Simulation summary

trigonal AgRhCu2 (P3m1, trigonal) was studied in PBE, where its DOS near EF (about ±0.2 eV) equals 0.783 states/eV per atom and its average band velocity magnitude at EF equals 3.815 10⁵ m/s.